DFT results

PBE gives VNi3Al2 (P-3m1) a net magnetic moment μ of 0.00 μB per atom.

PBE gives CsRbCa$_2$H$_6$ (Fm$\bar{3}$m, #225) a net magnetic moment μ of 0.00 μB per atom.

r²SCAN predicts that Nd(OH)$_3$·H$_2$O (P2$_1$/m, #11) (remark: 4f moments left out) has a net magnetic moment μ of 0.00 μB per atom.

r2SCAN+rVV10 predicts that KNaIn$_2$Te$_4$ (I422, #97) has a net magnetic moment μ of 0.00 μB per atom.

PBE gives α-gadolinium sesquisulfide a net magnetic moment μ of 0.00 μB per atom.

r2SCAN+rVV10 predicts that MnV$_2$Br$_6$ (Pnn2, #34) (remark: the magnetic order is undecided) has a net magnetic moment μ of 0.00 μB per atom.

r²SCAN predicts that ThNb$_4$C$_5$ (R$\bar{3}$m, #166) has a net magnetic moment μ of 0.00 μB per atom.

PBE gives Sc$_2$MgCo$_2$ (P4/mbm, #127) a net magnetic moment μ of 0.00 μB per atom.

r²SCAN predicts that zinc tin nitride (ZnSnN$_2$) (Pm, #6) has a net magnetic moment μ of 0.00 μB per atom.

r2SCAN+U gives LiFe2F6 (C2) a net magnetic moment μ of 0.70 μB per atom.

HSE06 predicts that potassium pyrosulfate (K$_2$S$_2$O$_7$) (C2, #5) has a net magnetic moment μ of 0.00 μB per atom.

r2SCAN+U gives CeNb$_2$O$_6$ (Cmmm, #65) (remark: the magnetic order is undecided) a net magnetic moment μ of 0.00 μB per atom.

r²SCAN predicts that LaMnSn2 (P4/nmm) has a net magnetic moment μ of 0.00 μB per atom.

rev-vdW-DF2 predicts that GeBrCl (C2/m, #12) has a net magnetic moment μ of 0.00 μB per atom.

r2SCAN+U gives AgWF8 (P21) a net magnetic moment μ of 0.00 μB per atom.

r²SCAN predicts that Si$_2$BON$_3$ (P2$_1$/m, #11) has a net magnetic moment μ of 0.00 μB per atom.

r²SCAN gives NaAgS (C2/m) a net magnetic moment μ of 0.00 μB per atom.

r²SCAN gives RbNa$_2$ScF$_6$ (P6$_3$, #173) a net magnetic moment μ of 0.00 μB per atom.

r²SCAN predicts that Ta$_2$Nb$_3$Os$_4$ (I4/mmm, #139) has a net magnetic moment μ of 0.00 μB per atom.

r²SCAN predicts that Co$_3$InSe$_4$ (C2, #5) has a net magnetic moment μ of 0.00 μB per atom.

PBE gives YbPt (P63/mmc) a net magnetic moment μ of 0.00 μB per atom.

PBE predicts that RbFeSi$_2$O$_6$ (Fdd2, #43) has a net magnetic moment μ of 0.00 μB per atom.

r2SCAN+rVV10 gives K2TeBr6 (P4/mnc) a net magnetic moment μ of 0.00 μB per atom.

r²SCAN predicts that LiGdCu$_2$Sb$_2$ (P$\bar{3}$m1, #164) (remark: the magnetic order is undecided) has a net magnetic moment μ of 1.17 μB per atom.